Task: estimate the r2SCAN + spin-orbit coupling result for LiMgBr3 [C2/m].
Answer: spin-orbit-induced spin splitting in the valence band 0.00 meV, coefficient α of the SOC-induced valence-band spin splitting 0.00 eV Å, SOC-induced conduction-band spin splitting 0.00 meV and spin-splitting parameter α of the conduction band 0.00 eV Å

Q: What does r2SCAN + spin-orbit coupling give for KAlF4 [P4/mmm]?
A: The spin-orbit-induced spin splitting in the valence band is 0.00 meV, the coefficient α of the SOC-induced valence-band spin splitting is 0.00 eV Å, the SOC-induced conduction-band spin splitting is 0.00 meV and the spin-splitting parameter α of the conduction band is 0.00 eV Å.

Task: estimate the r2SCAN + spin-orbit coupling result for Cs7O2Br3 [I4/mmm].
Answer: spin-orbit-induced spin splitting in the valence band 0.00 meV, coefficient α of the SOC-induced valence-band spin splitting 0.00 eV Å, SOC-induced conduction-band spin splitting 0.00 meV and spin-splitting parameter α of the conduction band 0.00 eV Å

Task: estimate the r2SCAN + spin-orbit coupling result for Rb3YAc2O6 [C2/m].
Answer: spin-orbit-induced spin splitting in the valence band 0.00 meV, coefficient α of the SOC-induced valence-band spin splitting 0.00 eV Å, SOC-induced conduction-band spin splitting 0.00 meV and spin-splitting parameter α of the conduction band 0.00 eV Å

Task: estimate the r2SCAN + spin-orbit coupling result for Cs2B2S3O13 [P21/c].
Answer: spin-orbit-induced spin splitting in the valence band 0.00 meV, coefficient α of the SOC-induced valence-band spin splitting 0.00 eV Å, SOC-induced conduction-band spin splitting 0.00 meV and spin-splitting parameter α of the conduction band 0.00 eV Å

Task: estimate the r2SCAN + spin-orbit coupling result for TlIO4 [I41/a].
Answer: spin-orbit-induced spin splitting in the valence band 0.00 meV, coefficient α of the SOC-induced valence-band spin splitting 0.00 eV Å, SOC-induced conduction-band spin splitting 0.00 meV and spin-splitting parameter α of the conduction band 0.00 eV Å

Task: estimate the r2SCAN + spin-orbit coupling result for BiAlV2O8 [P-3m1].
Answer: spin-orbit-induced spin splitting in the valence band 0.00 meV, coefficient α of the SOC-induced valence-band spin splitting 0.00 eV Å, SOC-induced conduction-band spin splitting 0.00 meV and spin-splitting parameter α of the conduction band 0.00 eV Å

Task: estimate the r2SCAN + spin-orbit coupling result for Na2BaThTe4 [P2/m].
Answer: spin-orbit-induced spin splitting in the valence band 0.00 meV, coefficient α of the SOC-induced valence-band spin splitting 0.00 eV Å, SOC-induced conduction-band spin splitting 0.00 meV and spin-splitting parameter α of the conduction band 0.00 eV Å

Task: estimate the r2SCAN + spin-orbit coupling result for C13H13BrO4S [P-1].
Answer: spin-orbit-induced spin splitting in the valence band 0.00 meV, coefficient α of the SOC-induced valence-band spin splitting 0.00 eV Å, SOC-induced conduction-band spin splitting 0.00 meV and spin-splitting parameter α of the conduction band 0.00 eV Å

Task: estimate the r2SCAN + spin-orbit coupling result for C17H13BrO2Se [P-1].
Answer: spin-orbit-induced spin splitting in the valence band 0.00 meV, coefficient α of the SOC-induced valence-band spin splitting 0.00 eV Å, SOC-induced conduction-band spin splitting 0.00 meV and spin-splitting parameter α of the conduction band 0.00 eV Å

Task: estimate the r2SCAN + spin-orbit coupling result for C14H14O2 [P-1].
Answer: spin-orbit-induced spin splitting in the valence band 0.00 meV, coefficient α of the SOC-induced valence-band spin splitting 0.00 eV Å, SOC-induced conduction-band spin splitting 0.00 meV and spin-splitting parameter α of the conduction band 0.00 eV Å

Q: What does r2SCAN + spin-orbit coupling give for C10H4Br2N4S4 [P21/c]?
A: The spin-orbit-induced spin splitting in the valence band is 0.00 meV, the coefficient α of the SOC-induced valence-band spin splitting is 0.00 eV Å, the SOC-induced conduction-band spin splitting is 0.00 meV and the spin-splitting parameter α of the conduction band is 0.00 eV Å.

Q: What does r2SCAN + spin-orbit coupling give for Fr2Zn2Se3 [C2/m]?
A: The spin-orbit-induced spin splitting in the valence band is 0.00 meV, the coefficient α of the SOC-induced valence-band spin splitting is 0.00 eV Å, the SOC-induced conduction-band spin splitting is 0.00 meV and the spin-splitting parameter α of the conduction band is 0.00 eV Å.

Q: What does r2SCAN + spin-orbit coupling give for CdSnF6 [R-3]?
A: The spin-orbit-induced spin splitting in the valence band is 0.00 meV, the coefficient α of the SOC-induced valence-band spin splitting is 0.00 eV Å, the SOC-induced conduction-band spin splitting is 0.00 meV and the spin-splitting parameter α of the conduction band is 0.00 eV Å.

Q: What does r2SCAN + spin-orbit coupling give for K2HfBr6 [Fm-3m]?
A: The spin-orbit-induced spin splitting in the valence band is 0.00 meV, the coefficient α of the SOC-induced valence-band spin splitting is 0.00 eV Å, the conduction-band spin-orbit splitting ΔSO is 0.29 eV, the SOC-induced conduction-band spin splitting is 0.00 meV and the spin-splitting parameter α of the conduction band is 0.00 eV Å.

Task: estimate the r2SCAN + spin-orbit coupling result for O3-NiO2.
Answer: spin-orbit-induced spin splitting in the valence band 0.00 meV, coefficient α of the SOC-induced valence-band spin splitting 0.00 eV Å, SOC-induced conduction-band spin splitting 0.00 meV and spin-splitting parameter α of the conduction band 0.00 eV Å